DFT results

Task: estimate the GGA-PBE result for BeZnSe2 (P3m1).
Answer: heat of formation -0.7 eV atom⁻¹

Q: What does vdW-DF2 give for tetragonal WPbO4?
A: The heat of formation is -2.3 eV atom⁻¹.
In the lab, it shows a formation enthalpy of -1121.3 kJ/mol (tetragonal, 298 K).